formula, space group, functional, closest N–H contact distance [Å], closest H–F contact distance [Å], closest Pa–F contact distance [Å]
ammonium heptafluoroprotactinate(V), "P21/c, no. 14", r2SCAN+rVV10, 1.02, 1.76, 2.15